Calculations on Li2TiGeO5 (P1) with r²SCAN+rVV10 yield a formation energy of -2.42 eV/atom.
Calculations on CsBi5S8 (C2/m) with r²SCAN+rVV10 yield a formation energy of -0.58 eV/atom.
Calculations on BaGe2I4 (P-3m1, #164) with r²SCAN+rVV10 yield a formation energy of -0.86 eV/atom.
Calculations on Bi2Sn2S5 (P-3m1, #164) with r²SCAN+rVV10 yield a formation energy of -0.43 eV/atom.
With GGA-PBEsol, we obtain for Pt3BiP (P4mm, #99) a formation energy of -0.34 eV/atom.
Calculations on Cs2LaCuBr6 (Fm-3m, #225) with r²SCAN yield a formation energy of -1.80 eV/atom.
With optB86b-vdW, we obtain for SnGeF4 (C2) a formation energy of -2.26 eV/atom.
Calculations on ThMn2SiC (Cmcm, #63) with r²SCAN yield a formation energy of -0.52 eV/atom.
Calculations on LaAg2In (Fm-3m) with r²SCAN+rVV10 yield a formation energy of -0.40 eV/atom.
Calculations on ScO(OH)·H2O (Pmn21, #31) with r²SCAN+D4 yield a formation energy of -2.01 eV/atom. In the lab, Sc(OH)3 (cubic, Im-3) shows a formation enthalpy of -1376 kJ/mol.
With r²SCAN+rVV10, we obtain for RbCaAg2Te4 (I4mm, #107) a formation energy of -0.77 eV/atom.
With GGA-PBEsol, we obtain for Ba7Mg26P7 (P4/mmm, #123) a formation energy of -0.29 eV/atom.
Calculations on TiHg4 (Im-3m) with GGA-PBEsol yield a formation energy of 0.19 eV/atom.
Calculations on ThOsI (P-3m1, #164) with GGA-PBEsol yield a formation energy of -0.65 eV/atom.
Calculations on K2PdH5 (P4/mmm, #123) with r²SCAN+rVV10 yield a formation energy of -0.31 eV/atom.
Calculations on SrBiI (I4/mmm, #139) with r²SCAN+rVV10 yield a formation energy of -1.36 eV/atom.